When tetragonal CsKNaH2F (space group No. 107) is calculated with PBEsol (remark: doubtful: the cell and its end members may not have kept one structure), the mixing energy relative to CsNa2H2F and CsK2H2F in the Immm structure is 11.02 meV per atom.
We ran HSE06 on CdGa4Bi4O (space group R3m) and found that its theoretical VBM–CBM gap is 0.00 eV.
When Ca3PbF8 (space group Pm-3m) (+0.8% biaxial strain in the (001) plane) is calculated with PBEsol, the E_strained − E_unstrained is 0.917 meV per atom and the mean in-plane normal stress in the tension-positive convention is 1.278 GPa.
When tetragonal LaAuZnGa2 (space group No. 119) is calculated with PBEsol, the density of electronic states g(E) within roughly 0.2 eV on either side of the Fermi level is 0.367 states/eV per atom, the Voigt–Reuss–Hill shear modulus is 42.64 GPa, the Hill-averaged Young's modulus is 111.1 GPa, the elastic tensor component C11 is 156.8 GPa, the elastic tensor component C12 is 40.28 GPa and the elastic tensor component C13 is 77.60 GPa.
We ran PBEsol+SOC on rhombohedral VSe2 (space group No. 160) and found that its density of electronic states g(E) within roughly 0.2 eV on either side of the Fermi level is 0.446 states/eV per atom, its largest atomic spin magnetic moment is 0.862 Bohr magnetons and its highest atom-resolved orbital moment mL in absolute value is 0.002 Bohr magnetons.
When Ga4TeSe3 (space group Pm) is calculated with GW (G0W0 from PBEsol), the theoretical VBM–CBM gap is 1.02 eV.
When tetragonal MnFe2Al3 (space group No. 123) is calculated with HSE06 (remark: doubtful: it relaxed to a cell whose proportions differ from the given one's by over 8%), the theoretical VBM–CBM gap is 0.00 eV.
When rhombohedral ordered Sc0.625Ga0.375N (space group No. 166) (same cell size and shape as Sc5Al3N8) is calculated with r2SCAN0, the theoretical lowest direct bandgap is 3.693 eV.